chd adsorbed on Mo(110) precovered with 5.3 I per nm², 1.12 nm² cell, chd: 1,3-cyclohexadiene by optB88-vdW//rev-vdW-DF2 (remark: the same calculation in rev-vdW-DF2 missed its lab check on clean surfaces; the layer rearranges into a higher form than its reference, and a lower one may exist) → ΔE_ads (negative for stable adsorption) -0.19 eV, coverage-induced change in adsorption energy from the clean surface (positive if weaker) 2.26 eV
SiH2I2 adsorbed on Si-terminated CoSi2(111) precovered with 3.4 acac per nm², 1.49 nm² cell, acac: acetylacetonate by RPBE//rev-vdW-DF2 (remark: the same calculation in rev-vdW-DF2 missed its lab check on clean surfaces; the surface itself rearranges; the layer rearranges into a lower form than its reference; the layer has a lower arrangement that the search missed) → ΔE_ads (negative for stable adsorption) 0.16 eV
WC (space group P-6m2), WC-type structure, in shear on (10-11) along [-12-10], other stresses relaxed by r2SCAN meta-GGA → strain normal to the shear plane at 19.7% shear strain 2.4 %, strain normal to the shear plane at 21% shear strain 2.7 %, strain normal to the shear plane at 22.8% shear strain 3.3 %, strain normal to the shear plane at 24.5% shear strain 3.9 %
polar o-Hf0.5Zr0.5O2 with 3.12% of the cations replaced by Sr and 1.56% of the O sites left vacant as compensation, (001) film at 0% biaxial strain, one quasi-random Zr16Hf15SrO63 cell, lowest unconstrained path found for polarization reversal in 32 formula units by r2SCAN+rVV10 → cell volume per cation at the saddle point 33.88 Å3, computed electronic band gap (at the transition state) 4.14 eV
the reactant complex of the gas-phase abstraction In(CH3)3 + F → In(CH2)(CH3)2 + HF, doublet by r2SCAN-D4//ωB97X-D3(BJ) (remark: not checked against measurements) → ΔH_298 with respect to the isolated reactants -290.8 kJ/mol
initially clean α-Al2O3(1-102) after 1:2 replacement of oxygen by fluorine (6.6 O nm⁻² replaced), 1.22 nm² cell by r2SCAN+rVV10 (remark: a rebuilt layer, which a real surface needn't reach) → shift of the vacuum level from the unmodified surface, relative to the potential deep in the slab 2.41 eV
aqueous-phase oxidation of SiH(GeH3)(OH)-GeH3 at its Si-Ge bond by a peracetic acid/HF mixture (SiGe cluster model), 3 further explicit waters, etchant at 1 mol/L, its parts already together, an alternative to the lowest path found, multistep oxidation by ωB97M-V/SMD//B3LYP-D4 (remark: this method missed its lab check; ωB97M-V's barriers for Ge and SiGe are far above those from measured etch rates) → largest free energy barrier at 25 °C measured from the reactants or any preceding minimum 88.2 kJ/mol
gas-phase protolysis Ti(N(CH3)2)3Cp + CH3OH → Ti(N(CH3)2)3(CH3O) + CpH by ωB97M-V//ωB97X-D3(BJ) → κ_Eck at 100 °C for the highest-lying TS 2.9, κ_Eck at 200 °C for the highest-lying TS 1.9, κ_Eck at 300 °C for the highest-lying TS 1.5, κ_Eck at 400 °C for the highest-lying TS 1.4
Si dangling bond (backed by three N) after S addition, near the SiO2/Si3N4 interface, 6.8 Å into the amorphous Si3N4 from interface 1 by r2SCAN meta-GGA (remark: one site in one model; a metastable level in HSE06; the glass itself may hold the carrier; a lower structure may be missing; the passivant also bonds to other atoms; the same calculation in HSE06 missed its lab check) → -1/-2 CTL referenced to the VBM of amorphous Si3N4 2.69 eV
cubic Y2O3 (space group Ia-3), complex of Si at the Y position and N at the O position, charge 0, C1 symmetry, local vibrational mode: the 3rd highest of 4 by HSE06 at r2SCAN's lattice (remark: its lab check passed, but had no case like this) → vibrational frequency in the harmonic approximation 703 cm-1
beta-Si3N4 (space group P63/m), complex of H in an interstitial position and a Si-site vacancy, net spin 0 μB at charge +1 and 1 μB at charge 0, in a metastable form at charge 0 by HSE06 hybrid DFT (remark: the same atoms are lower as another defect; other motions may carry the capture; such barriers missed their lab check, and real ones can be far lower) → Marcus activation energy for electron capture by the defect in charge state +1 1.39 eV
AlSb (space group F-43m), Te_Sb at the Sb core of the 30° Shockley partial dislocation, Burgers vector 1/6⟨112⟩, line along ⟨110⟩, glide plane (111), core structure: glide set, with its core atoms paired along the line, one defect per 17.5 Å of line by r2SCAN meta-GGA (remark: not checked against measurements; includes the potential of a charged line, which depends on the cell) → charge transition level ε(+1/-1) at the dislocation core, relative to the bulk VBM 0.23 eV
interstitial hydrogen in amorphous tin zinc oxide (Sn:Zn = 1:2), 154-atom sample no. 4 by r2SCAN meta-GGA (remark: a learned potential made the glass; not checked against measurements; the RPA puts such levels lower in energy) → position of the (+1/-1) defect level below the bottom of the conduction band (energetically most favourable site for each charge, hydride centres only at -1) -1.12 eV, (+1/-1) charge transition level below the conduction band minimum, between the most stable site of each charge state -0.89 eV
amorphous In-Zn oxide (In:Zn = 1:2), Zn atom (bonded to 4 O; 3.47 Å from the defect) at an O vacancy holding one H (charge +1; as H on metal; the missing O was bonded to 4 Zn; nearest metals Zn at 1.9 Å, Zn at 1.9 Å, Zn at 2.0 Å, Zn at 2.5 Å and Zn at 3.5 Å) by r2SCAN meta-GGA (remark: not checked against measurements; a learned potential made the glass; without the cell's charged background, about 0.2 eV higher per unit of positive charge; with the core hole its sign may differ) → initial-state contribution to the Zn 1s binding energy shift from the average over Zn atoms in the defect-free film 0.25 eV, Zn 1s BE shift (initial state only, same atom, defective minus pristine) 0.00 eV
4H-SiC (space group P63mc), Mg on Si's site next to Si on C's site, on the quasi-cubic site of C and the quasi-cubic site of Si, net spin 2 μB at charge +2 and 1 μB at charge +1, in a metastable form at charge +1 by r2SCAN + one-dimensional multiphonon theory with HSE06 coupling (remark: one charge is never the lowest (negative U); it has rearranged away from the named sites; from an extrapolated curve; other routes probably dominate; such values missed their lab check badly, and real capture can be far faster) → σn (direct multiphonon, 300 K, q = +2) 2.6e-18 cm²
decomposition of Ni(PF3)4* to Ni(PF3)3* + PF3* on PF3-covered Ni/Si-terminated NiSi(111) at 1.9 PF3/nm², 1.54 nm² cell by r2SCAN+rVV10//rev-vdW-DF2 (remark: the same calculation in rev-vdW-DF2 missed its lab check on clean surfaces' barriers) → Ea from the adsorbed reactant 1.01 eV, energy of the activated complex relative to the reactant in the gas phase 0.19 eV
Na atom inserted into amorphous MoN, relaxed from the largest voids, mean over sites by r2SCAN meta-GGA (remark: a learned potential made the glass) → net atomic charge of Na from Bader analysis, saddle point of the easiest hop 0.82 e, Bader volume of Na at the saddle point of the lowest-barrier hop 6.9 Å3, magnetic moment of Na at the saddle point of the lowest-barrier hop 0 μ_B, dNN(Na) at the saddle point of the lowest-barrier hop 2.15 Å
TiSi2 (space group Fddd), randomly placed S atoms on Si sites, 2.9 per 100 lattice sites, or 4% of the Si sites by DFT (PBEsol) → d_min(S–S) 2.78 Å, d_min(S–Ti) 2.41 Å, d_min(S–Si) 2.40 Å, d_min(Ti–Ti) 3.01 Å, d_min(Ti–Si) 2.48 Å, d_min(Si–Si) 2.43 Å
transition state for F diffusion into Ti(0001), 1.9 F atoms/nm², between its most stable site on the surface and that up to 2.15 Å deep by rev-vdW-DF2 (remark: magnetic, but relaxed without spin) → height h of F above the top atoms of the bare surface -0.51 Å, minimum F–Ti interatomic distance 2.03 Å, Bader charge on F -0.92 e
gallium zinc oxide (amorphous, 1 Ga per 2 Zn), Ga atom (bonded to 4 O; 3.40 Å from the defect) at interstitial H (charge -1; as a hydroxyl; nearest metals Zn at 2.4 Å, Zn at 2.4 Å, Zn at 2.7 Å, Zn at 2.9 Å and Ga at 3.3 Å) by r2SCAN meta-GGA (remark: not checked against measurements; a learned potential made the glass; metals trap two of the electrons, and in HSE06 such forms are almost never as stable as charge +1; includes a lasting rearrangement of the glass; without the cell's charged background, about 0.2 eV higher per unit of positive charge; with the core hole its sign may differ) → initial-state contribution to the Ga 1s binding energy shift from the average over Ga atoms in the defect-free film -0.40 eV, Ga 1s BE shift (initial state only, same atom, defective minus pristine) -0.04 eV
α-quartz SiO2(0001), F coverage 9.7 nm⁻², following replacement of 2.1 O nm⁻² with 2 F per replaced O, removal of one surface atom as SiF4(g), 1.44 nm² cell by HSE06//r2SCAN+rVV10 (remark: not checked against measurements; an upper bound) → ΔE_rem (minimum over sites found, any ligands supplied by the surface) 1.18 eV
an O vacancy with added H near the interface of amorphous HfO2 on amorphous SiO2, 0.8 Å into the amorphous SiO2 from interface 1 by r2SCAN meta-GGA (remark: one site in one model; includes a wider rearrangement of the stack; the same calculation in HSE06 missed its lab check) → +1/-1 CTL referenced to the VBM of amorphous HfO2 2.86 eV
HfZrO4 (space group Pc), complex of N at the O position and N at the O position, polar orthorhombic phase, Hf and Zr in alternate (001) planes, charge +3, spin 1/2, on the O site with 2 Hf and 1 Zr at a mean 2.11 Å and the O site with 2 Hf and 2 Zr at a mean 2.19 Å, about C1 symmetry, nucleus: N with 1 N at 1.17 Å, 1 Hf at 2.21 Å and 1 Zr at 2.26 Å, part of the defect, 1.17 Å from the atom with the most spin by HSE06 hybrid DFT → isotropic ¹⁴N hfcc -0.26 MHz, nitrogen-14 anisotropic hyperfine parameter (A∥ − a)/2 18.7 MHz, ¹⁴N quadrupole coupling constant e²qQ/h 4.66 MHz, EFG asymmetry (Vxx − Vyy)/Vzz 0.01, atomic spin population (Voronoi partitioning) 0.312 electrons, PAW-sphere s spin population of the atom 0.003 electrons
orthorhombic (Pca2_1) Hf0.5Zr0.5O2(001) ferroelectric capacitor with W(110) electrodes at zero bias, 8 cation planes thick, ordered alloy, bcc W strained to fit the film, abrupt single-domain model, polarization counted from cubic fluorite, with Zr in place of all the outermost cations at its top interface, polarized away from the top interface, planes counted from the interface that the polarization points away from by r2SCAN+rVV10 (remark: not checked against measurements) → mean net Bader charge on the cations of cation layer 1 2.45 e, mean net Bader charge on the cations of cation layer 2 2.67 e, mean net Bader charge on the cations of cation layer 3 2.67 e, mean net Bader charge on the cations of cation layer 4 2.67 e, mean net Bader charge on the cations of cation layer 5 2.67 e, mean net Bader charge on the cations of cation layer 6 2.67 e